First-principles data

monoclinic Hg$_{2}$Ge$_{2}$As$_{3}$P (C2) by r²SCAN+rVV10 → modulus of elasticity in shear 32.7 GPa, Young's modulus E 84.4 GPa, Poisson ratio 0.29, calculated density 6.86 g/cm^3, bulk modulus 66.8 GPa, universal anisotropy 0.70
SiBPN4 (R3) by DFT (r2SCAN) → energy above the hull (EAH) 26 meV atom⁻¹, atomization energy per atom 5.73 eV/atom, calculated density 2.55 g/cm^3
monoclinic SrFe$_{2}$Ge$_{2}$ (C2/m) by DFT (r2SCAN) → nearest-neighbour Fe–Ge distance 2.45 Å, nearest-neighbour Sr–Ge distance 3.20 Å
monoclinic NiBi$_{3}$ (P2$_{1}$/m) by r²SCAN+rVV10 → volume-normalized absorption cross section of a small nanosphere in water (400–700 nm) 12 μm²/μm³, volume-normalized absorption cross section of a small nanosphere in water (700–1350 nm) 4.0 μm²/μm³
cubic Ra$_{2}$PtCmO$_{6}$ (Fm$\bar{3}$m) by DFT (r2SCAN) → formation enthalpy -2.4 eV/atom
C14H12CdN8S2 (C2/c) by r²SCAN+rVV10 → calculated bandgap 3.8 eV
Ca2PdGe (Amm2) by DFT (r2SCAN) → modulus of elasticity in shear 15.3 GPa, Young's modulus E 41.4 GPa, Poisson ratio 0.35, calculated density 4.28 g/cm^3, bulk modulus 44.9 GPa, universal anisotropy 1.2
tetragonal La$_{2}$Rh$_{4}$Sb$_{3}$As (P$\bar{4}$m2), 121Sb Mössbauer spectrum by DFT (r2SCAN) → average Mössbauer isomer shift (IS) referenced to InSb 1.88 mm/s